Simulation summary

monoclinic HfO2, N substitutional on O next to a Ta substitutional on Hf (N_O–Ta_Hf), charge 0, on the O site with 4 Hf at 2.14 to 2.25 Å, atom: N with 1 Ta at 1.97 Å, 3 Hf at 2.17 to 2.25 Å and 1 O at 2.56 Å, part of the defect by r²SCAN ΔSCF (remark: such values missed their lab check) -> N 1s binding energy minus that of nitrogen substituting for oxygen in charge state -1 0.64 eV, initial-state N 1s binding-energy shift with respect to the N_O defect with charge -1 0.72 eV, N 1s XPS shift due to final-state effects (referenced to nitrogen substituting for oxygen in the -1 charge state) -0.08 eV
adsorbate-free Mo (110) facet, N atom (bonded to H, and to 3 Mo of the surface) of intact adsorbed NH, coverage = 0.89/nm2 by PBEsol ΔSCF on r²SCAN+rVV10 geometries (remark: not checked against measurements) -> EB(N 1s) + Φ(adsorbate-free surface) − EB(N 1s of N bonded to 3 H in gas-phase NH3) -3.30 eV
bare Si(100) in the p(2×2) buckled-dimer reconstruction, N atom (bonded to H, C and Si, and to Si of the surface) of intact adsorbed SiH2(NHtBu)2, coverage = 0.42/nm2 by PBEsol ΔSCF on r²SCAN+rVV10 geometries (remark: not checked against measurements; at best metastable, as a reacted form is lower) -> core-level N 1s binding-energy shift (relative to N bonded to H, C and Si in gaseous SiH2(NHtBu)2) 1.01 eV
hydroxylated bixbyite In2O3(111), with 3.4 bridging OH per nm², N atom (in C6H18N3Sn; bonded to 2 C and Sn) of the adsorbed product of the step O-H* + Sn(NMe2)4 → O-Sn(NMe2)3* + HNMe2, coverage 0.56 per nm² by r²SCAN ΔSCF on r²SCAN+rVV10 geometries (remark: not checked against measurements; the product may have lower forms) -> shift in N 1s binding energy from that of N bonded to 2 C and Sn in tetrakis(dimethylamido)tin(IV) vapour -0.48 eV, N 1s core-electron binding-energy shift excluding final-state relaxation, relative to N coordinated by 2 C and Sn in gas-phase Sn(NMe₂)₄ 0.32 eV, ΔEFS, final-state part of the N 1s CLS referenced to N bound to 2 C and Sn in gaseous Sn(N(CH3)2)4 -0.80 eV